Calculated properties

According to r2SCAN, Pd3PtCu4 (P4/mmm) has a mean Bader charge (Pd) of -0.25 e, a mean Bader charge (Pt) of -0.42 e and a mean Bader charge (Cu) of 0.30 e.

At the r2SCAN level, Ag4Ru6O19 (I23) shows a mean Bader charge (Ag) of 0.92 e, a mean Bader charge (Ru) of 2.16 e and a mean Bader charge (O) of -0.88 e.

At the r2SCAN level, Hf2Co2Ir2ZnAl (P-4m2) shows a mean Bader charge (Hf) of 1.68 e, a mean Bader charge (Co) of -0.44 e, a mean Bader charge (Ir) of -2.28 e, a mean Bader charge (Zn) of 0.26 e and a mean Bader charge (Al) of 1.84 e.

According to r2SCAN, monoclinic SrLaN4 (C2) has a mean Bader charge (Sr) of 1.50 e, a mean Bader charge (La) of 1.77 e and a mean Bader charge (N) of -0.82 e.

According to r2SCAN+rVV10, In2GeI8 (C2/m) has a mean Bader charge (In) of 1.14 e, a mean Bader charge (Ge) of 0.76 e and a mean Bader charge (I) of -0.38 e.

At the r2SCAN level, orthorhombic Ti5TaRu6 (Immm) shows a mean Bader charge (Ti) of 1.45 e, a mean Bader charge (Ta) of 1.20 e and a mean Bader charge (Ru) of -1.41 e.

According to r2SCAN, trigonal La2MgZn6 (P-3m1) has a mean Bader charge (La) of 1.28 e, a mean Bader charge (Mg) of 1.35 e and a mean Bader charge (Zn) of -0.65 e.

According to r2SCAN+rVV10, CrNb2Te2Se4 (P1) has a mean Bader charge (Cr) of 0.87 e, a mean Bader charge (Nb) of 1.53 e, a mean Bader charge (Te) of -0.40 e and a mean Bader charge (Se) of -0.78 e.

At the r2SCAN level, rhombohedral ordered Zr0.75Ti0.25Sb (R3) shows a mean Bader charge (Zr) of 1.25 e, a mean Bader charge (Ti) of 1.12 e and a mean Bader charge (Sb) of -1.22 e.

According to r2SCAN+rVV10, Rb4LaNp3Se8 (R-3m) has a mean Bader charge (Rb) of 0.79 e, a mean Bader charge (La) of 1.84 e, a mean Bader charge (Np) of 1.81 e and a mean Bader charge (Se) of -1.30 e.

At the r2SCAN+rVV10 level, trigonal CsNaThCl6 (P-31c) shows a mean Bader charge (Cs) of 0.90 e, a mean Bader charge (Na) of 0.88 e, a mean Bader charge (Th) of 2.63 e and a mean Bader charge (Cl) of -0.74 e.

At the r2SCAN level, trigonal AcCuZnP2 (P3m1) shows a mean Bader charge (Ac) of 1.79 e, a mean Bader charge (Cu) of 0.22 e, a mean Bader charge (Zn) of 0.63 e and a mean Bader charge (P) of -1.32 e.

According to r2SCAN+U+rVV10, monoclinic FrKMnCl4 (P2_1/m) has a mean Bader charge (Fr) of 0.89 e, a mean Bader charge (K) of 0.87 e, a mean Bader charge (Mn) of 1.36 e and a mean Bader charge (Cl) of -0.78 e.

At the r2SCAN+rVV10 level, orthorhombic C2H3N5O2 (P2_12_12_1) shows a mean Bader charge (C) of 1.06 e, a mean Bader charge (H) of 0.36 e, a mean Bader charge (O) of -0.56 e and a mean Bader charge (N) of -0.42 e.

At the r2SCAN level, tetragonal La5AgZn4 (P4/mmm) shows a mean Bader charge (La) of 1.15 e, a mean Bader charge (Ag) of -1.24 e and a mean Bader charge (Zn) of -1.13 e.

According to r2SCAN, tetragonal Ba2EuReO6 (I4/m) has a mean Bader charge (Ba) of 1.58 e, a mean Bader charge (Eu) of 1.81 e, a mean Bader charge (Re) of 2.71 e and a mean Bader charge (O) of -1.28 e.

According to r2SCAN, tetragonal CoFeRhS4 (P4_122) has a mean Bader charge (Co) of 0.87 e, a mean Bader charge (Fe) of 1.31 e, a mean Bader charge (Rh) of 0.62 e and a mean Bader charge (S) of -0.70 e.

At the r2SCAN+rVV10 level, monoclinic C14H13NO4S (P2_1) shows a mean Bader charge (C) of 0.10 e, a mean Bader charge (H) of 0.15 e, a mean Bader charge (O) of -1.31 e, a mean Bader charge (N) of -1.40 e and a mean Bader charge (S) of 3.18 e.

At the r2SCAN level, MgVNi6 (P4/mmm) shows a mean Bader charge (Mg) of 1.59 e, a mean Bader charge (V) of 1.17 e and a mean Bader charge (Ni) of -0.46 e.

At the r2SCAN level, Sr2Pd3AgGa4 (P-4m2) shows a mean Bader charge (Sr) of 1.42 e, a mean Bader charge (Pd) of -0.96 e, a mean Bader charge (Ag) of -0.51 e and a mean Bader charge (Ga) of 0.14 e.

At the r2SCAN+U level, triclinic Sr4Ca4Co5Fe3O24 (P1) shows a mean Bader charge (Sr) of 1.63 e, a mean Bader charge (Ca) of 1.63 e, a mean Bader charge (Co) of 1.75 e, a mean Bader charge (Fe) of 1.96 e and a mean Bader charge (O) of -1.15 e.

At the r2SCAN level, rhombohedral V7Zn (R-3m) shows a mean Bader charge (V) of 0.12 e and a mean Bader charge (Zn) of -0.82 e.

According to r2SCAN+rVV10, monoclinic C6H6AgN3O4 (P2_1/c) has a mean Bader charge (Ag) of 0.68 e, a mean Bader charge (C) of 0.99 e, a mean Bader charge (O) of -1.26 e, a mean Bader charge (N) of -0.97 e and a mean Bader charge (H) of 0.22 e.

According to r2SCAN, MoSn2 (P6222) has a mean Bader charge (Mo) of 0.08 e and a mean Bader charge (Sn) of -0.04 e.

At the r2SCAN level, orthorhombic ScPS (Pnma) shows a mean Bader charge (Sc) of 1.77 e, a mean Bader charge (P) of -0.57 e and a mean Bader charge (S) of -1.20 e.

At the r2SCAN+rVV10 level, C36H38N4O2 (C2) shows a mean Bader charge (C) of 0.15 e, a mean Bader charge (H) of 0.06 e, a mean Bader charge (O) of -1.12 e and a mean Bader charge (N) of -1.31 e.

According to r2SCAN, hexagonal Mn4ZnAlC2 (P-6m2) has a mean Bader charge (Mn) of 0.68 e, a mean Bader charge (Zn) of -0.27 e, a mean Bader charge (Al) of 0.29 e and a mean Bader charge (C) of -1.37 e.

According to r2SCAN, trigonal NiPt2Zn3 (P-3m1) has a mean Bader charge (Ni) of 0.02 e, a mean Bader charge (Pt) of -0.85 e and a mean Bader charge (Zn) of 0.56 e.

According to r2SCAN, orthorhombic ordered Mg1.5Zn4.5Au (Immm) has a mean Bader charge (Mg) of 1.58 e, a mean Bader charge (Au) of -1.24 e and a mean Bader charge (Zn) of -0.25 e.

At the r2SCAN level, monoclinic Mg3In4Ga2 (C2/c) shows a mean Bader charge (Mg) of 1.43 e, a mean Bader charge (In) of -0.60 e and a mean Bader charge (Ga) of -0.95 e.

At the r2SCAN+rVV10 level, triclinic C13H10CuN2O6 (P-1) shows a mean Bader charge (N) of -1.32 e, a mean Bader charge (H) of 0.22 e, a mean Bader charge (Cu) of 1.19 e, a mean Bader charge (C) of 0.51 e and a mean Bader charge (O) of -1.22 e.

According to r2SCAN, Sr2AlSn (P21/m) has a mean Bader charge (Sr) of 1.33 e, a mean Bader charge (Al) of -0.62 e and a mean Bader charge (Sn) of -2.03 e.